Computed values

Task: estimate the hybrid DFT (HSE06) result for CsFePdF₆ (P312).
Answer: theoretical lowest direct bandgap 4.17 eV

Task: estimate the DFT (r2SCAN) result for La2MgAu4Zn3 (P-4m2).
Answer: bulk modulus K 85 GPa